Mn3MgO4 (P63mc, no. 186) | r2SCAN+U | stabilisation energy of the lowest-energy order found (collinear or non-collinear) with respect to the candidate's own magnetic order 10.6 meV per magnetic atom | energy lowering due to spin noncollinearity with the structure frozen 13.0 meV per magnetic atom | angle between moments on the nearest non-collinearly aligned neighbours 120 deg | stabilisation energy of non-collinear magnetic order with respect to the lowest-energy collinear order 10.6 meV per magnetic atom | E(lowest coplanar or collinear) − E(noncoplanar) 0.0 meV per magnetic atom | EFM − E_min (minimum over collinear and non-collinear orders) 117 meV per magnetic atom
Al2Fe3Y (P6/mmm, no. 191) | r2SCAN | K0 109 GPa
Ga2VO4 (Imma) | r2SCAN+U | modulus of rigidity (G) 83 GPa | tensile modulus 219 GPa
V2RuO5 (Pc, no. 7) | r2SCAN+U | formation enthalpy -2.03 eV per atom
WPt2O5 (R-3m, no. 166) | r2SCAN (remark: the magnetic order is undecided) | maximum atomic magnetic moment μ_max 0.36 μB | μ0M 0.07 T | abs(P(EF)) 14 %
BeZrB (P63/mmc, no. 194) | r2SCAN | modulus of rigidity (G) 158 GPa | tensile modulus 365 GPa
PtCoMn (Cm, no. 8) | r2SCAN (remark: the magnetic order is undecided) | net magnetization 0.00 Bohr magnetons per atom
MgBa3Te4 (P21/m, no. 11) | r2SCAN | ρ_calc 4.98 g/cc | energy relative to the most stable decomposition products 25 meV/atom | crystal binding energy relative to isolated atoms 3.94 eV per atom
TiZn2Sr2N4 (P21/m, no. 11) | r2SCAN | V/N 14.8 Å3/atom
IrSbTe (P213, no. 198) | r2SCAN+rVV10 | formation enthalpy -0.49 eV per atom
Y2BF9 (P21/m, no. 11) | r2SCAN+rVV10 | computed band gap 8.13 eV
HoMnFeGeC (C2/m) | r2SCAN | V/N 14.3 Å3/atom
MoFrO3F (P4bm, no. 100) | HSE06 with spin-orbit coupling | computed band gap 3.02 eV
Cu2NiWS5 (Ibam) | HSE06+D3 | net magnetization 0.00 Bohr magnetons per atom
K3Sr5Nb4V4O24 (C2) | r2SCAN | modulus of rigidity (G) 106 GPa | tensile modulus 261 GPa
LiMgCo2Mn4S8 (P-42m), (110) surface | r2SCAN | specific surface energy 0.65 J m⁻²